Computed values

Crystal; Symmetry; Case; Method; Remark; Result
gaseous Ga(CH2tBu)Cl2; -; -; PBE0-D3(BJ); -; "dipole moment 3.44 D; HOMO energy -8.32 eV; calculated HOMO-LUMO gap 7.21 eV; zero-point energy 398.9 kJ/mol; standard entropy at 298 K 446 J/(mol K); harmonic wavenumber of the strongest infrared band 420 cm-1"
amorphous Al2O3 with 7.2 OH per nm²; -; "band of the Al-O stretch of OH bonded to Al (the highest in wavenumber of 3 such; one mode per cell), 1.1 nm² cell"; rev-vdW-DF2; "not checked against measurements; one small patch, and a learned potential made the glass"; infrared intensity (per cell, field normal to the surface) 39 km/mol
reaction Al(N(CH3)2)(EtCp)* → Al(EtCp)* + N(CH3)2* on Al/Ir-terminated IrAl(110); -; -; optB88-vdW//rev-vdW-DF2; "the same calculation in rev-vdW-DF2 missed its lab check; the barrier may be far too high, as the path may not begin at the reactant's lowest pose"; activation barrier from the adsorbed reactant 0.81 eV
cyclo[CH(SiH)CHCHCHCH]* -> cyclo[CH(Si)CHCHCHCH]* + H* on Si-terminated NiSi2(111); -; -; RPBE//rev-vdW-DF2; not checked against measurements; reaction energy (each species adsorbed separately) 0.11 eV
NH2 adsorbed at the bare (001) face of monoclinic HfO2; -; non-dissociative adsorption, θ = 0.95 nm⁻²; HSE06-D3//r2SCAN+rVV10; "not checked against measurements; the surface is metastable, as it has a lower form"; adsorption energy (negative if bound) -1.63 eV
α-tin monoxide; P4/nmm; Ta_Sn center; r2SCAN+rVV10; the spin is unsure; "unpaired electrons (charge +2) 1; unpaired electrons (charge +1) 0.0; local moment on the Ta atom (charge +2, in its PAW sphere) 0.46 μB"
the reaction H2* → 2 H* on Rh(211) precovered with 15.0 H per nm²; -; 1.07 nm² cell; RPBE//rev-vdW-DF2; "not checked against measurements; a pose with a barely broken bond is lower; an adsorbed state may be short-lived; only a state on top of the layer, and a chemisorbed one may have been missed; it may split as it lands"; reaction energy (each species adsorbed separately) -0.40 eV
bare (0001) face of ruthenium; -; "reaction Ta(NMe2)5 → C10H29N5Ta* + H* (by C-H scission; Ta(NMe2)5 = pentakis(dimethylamido)tantalum) at a full inhibitor layer of acetic acid (bound by AcOH → C2H3O2* + ½ H2; 7.6 per nm²), less one molecule per cell,, 1.57 nm² supercell"; rev-vdW-DF2//r2SCAN+rVV10; "not checked against measurements; a product has no bond to the surface, and might desorb"; reaction energy (from the separated reactants to the adsorbed products) 0.35 eV
wurtzite-type AlN doped with magnesium on 4.17% of the cation sites and oxygen on 4.17% of the anion sites; -; zero stress, one Al46Mg2N46O2 special quasirandom structure (SQS); r2SCAN+rVV10; -; "mean Bader charge of Al 2.50 e; mean Bader charge of Mg 1.70 e; mean Bader charge of N -2.50 e; mean Bader charge of O -1.78 e"
gaseous AlMeCl2; -; name: dichloro(methyl)aluminium; ωB97M-V//ωB97X-D3(BJ); -; "vertical ionization energy 11.21 eV; adiabatic ionization energy 10.24 eV"
Mg(NH2)⁺ + NH2⁻ channel in the electron-impact ion-pair dissociation of gas-phase Mg(NH2)2; -; -; r2SCAN-D4//ωB97X-D3(BJ); not checked against measurements; thermochemical threshold energy at 0 K 9.99 eV
amorphous In-Ga-O with In:Ga = 1:1; -; "O atom (neighbours Ga at 1.84 Å (which has 4 O), Ga at 1.85 Å (4 O), In at 2.39 Å (4 O); 3.16 Å from the defect) at an O vacancy holding one H (charge -1; as H on metal; the missing O was bonded to 3 In; nearest metals In at 1.6 Å, In at 2.1 Å, Ga at 3.1 Å, In at 3.5 Å and In at 3.6 Å)"; HSE06 on r2SCAN geometries; "such values missed their lab check; a learned potential made the glass; it may ionize in a larger cell; metals trap two of the electrons, and in HSE06 such forms are almost never as stable as charge +1"; "quadrupole coupling C_Q of ¹⁷O 5.29 MHz; field-gradient asymmetry η 0.30"
CH3C(C)OH adsorbed on Cu(111); -; -; r2SCAN+rVV10//rev-vdW-DF2; the same calculation in rev-vdW-DF2 missed its lab check; formation energy (against CH4(g), H2O(g) and H2(g)) 4.08 eV
ion-pair production in the gas phase (e + FeOCl → FeO⁺ + Cl⁻ + e); -; -; CCSD(T)//ωB97X-D3(BJ); "not checked against measurements; some of this molecule's thresholds have a large triples correction; a ground state's spin is unsure"; thermochemical threshold energy at 0 K 9.13 eV
β-Ga2O3; C2/m; N on O's site, threefold (two tetrahedral Ga neighbors) O site, charge -1, no free-carrier scattering, 1e20 defects/cm³, averaged over directions; HSE06 (partly with r2SCAN force constants) + T-matrix and Boltzmann transport; "the same calculation in r2SCAN missed its lab check on dopants that give free carriers; the defect's scattering is probably a little low; probably a little high, from the phonon mesh"; "reduction of the lattice thermal conductivity at 300 K 3.1 %; added thermal resistivity at 300 K 2.0 m K/kW"
amorphous In-Ga oxide (In:Ga = 3:1); -; "O atom (bonded to 3 In; 3.08 Å from the defect) at an O vacancy holding one H (charge -1; as H on metal; the missing O was bonded to 1 In and 2 Ga; nearest metals Ga at 1.7 Å, Ga at 1.9 Å, In at 2.0 Å, In at 3.2 Å and Ga at 3.2 Å)"; DFT-r2SCAN; "not checked against measurements; a learned potential made the glass; it may ionize in a larger cell; metals trap two of the electrons, and in HSE06 such forms are almost never as stable as charge +1; without the cell's charged background, about 0.2 eV higher per unit of positive charge; with the core hole its sign may differ"; "initial-state O 1s binding-energy shift (relative to its element's mean in the defect-free film) -0.79 eV; initial-state O 1s binding-energy shift (relative to the same atom without the defect) -0.10 eV"
the aqueous cleavage of the Si-N bond of Si(NH2)2F-NHSiH3 (a cluster model of silicon nitride) by water (helped by H2SO4); -; 3 further explicit waters, etchant at 1 mol/L, its parts already together, an alternative to the lowest path found, associative path; ωB97M-V/C-PCM//B3LYP-D4; "this method missed its lab check; ωB97M-V's Si-N barriers are far below those from measured etch rates"; Gibbs energy barrier at 25 °C (largest rise from the reactants or any minimum reached first) 86.8 kJ/mol
IGZO; P2/m; vanadium dopant on a gallium site, ordered-cation model, N↑ − N↓ equivalent to 1 μB at q = +1 and 2 μB at q = 0; DFT-r2SCAN; "one charge would lose its carrier to a band; such energies were too low in their lab check"; "vertical photoionization energy (electron release from charge 0) 0.90 eV; vertical emission energy if radiative (hole capture at charge 0) 0.89 eV"
a-Al2O3/a-InGaZn4O7 interface with a nearby oxygen vacancy; -; site in the amorphous Al2O3 film, 0.1 Å off interface 1, bonds to 2 aluminum and 2 zinc; DFT-HSE06; "one site in one model; a nearby site is lower; a lower state of another sort isn't counted; not converged with the cell's size; a lower structure may be missing; this method missed its lab check"; effective correlation energy U (charge +1) -1.03 eV
interstitial O atom in a stack of amorphous Al2O3 between two Mo(110) electrodes, with 6.2 excess O atoms per nm²; -; 3.3 Å deep in the electrode from interface 1, areal density 8.9×10¹³ cm⁻²; DFT-r2SCAN; "one site in one model; not checked against measurements"; formation energy at the electrode's Fermi level (against O2 molecules) -1.13 eV
isolated neutral He–Ta atom pair; -; lowest potential curve found, separated-atom asymptote set to zero; scalar-relativistic LDA; not checked against measurements; "interaction energy (0.1 Å apart) 9052.7 eV; interaction energy (0.125 Å apart) 6195.8 eV; interaction energy (0.15 Å apart) 4437.2 eV; interaction energy (0.2 Å apart) 2464.4 eV; interaction energy (0.25 Å apart) 1491.0 eV; interaction energy (0.3 Å apart) 969.4 eV"
gaseous bis(acetylacetonato)zinc (Zn(acac)2); -; "C atom (bonded to O and 2 C; one of 4 alike), free molecule"; r2SCAN on r2SCAN+rVV10 geometries; -; "Bader charge of C (ground state) 0.83 e; Bader charge of C (with the core hole, counting its charge) -0.36 e"
gaseous GeMe(NH2)2; -; name: diamido(methyl)germanium; PBE0-D3(BJ)//ωB97X-D3(BJ); not checked against measurements; "vertical ionization energy 7.01 eV; adiabatic ionization energy 5.89 eV; vertical electron affinity 0.51 eV; adiabatic electron affinity 1.24 eV; anion vertical detachment energy 2.14 eV"
HZO; Cmmm; Ti_Hf center; DFT-r2SCAN; the spin is unsure; "unpaired electrons (charge 0) 0.0; unpaired electrons (charge -1) 1; unpaired electrons (charge -2) 2; local moment on the Ti atom (charge -1, in its PAW sphere) 0.88 μB; local moment on the Ti atom (charge -2, in its PAW sphere) 1.42 μB"